DFT results

crystal & space group & case & theory & remark & result \\
\hline
Ba4MgSi2N6 & Fddd, No. 70 & H_i defect, under the most favorable growth conditions for the defect & r2SCAN with HSE06 band edges & - & formation energy for E_F in the middle of the band gap 0.66 eV \\
BaDyCuTe3 & Cmcm, No. 63 & (011)-oriented surface, top layer Cu, then Te, from the bulk band edges & HSE06 & 4f levels left out & VBM depth below vacuum 5.31 eV \\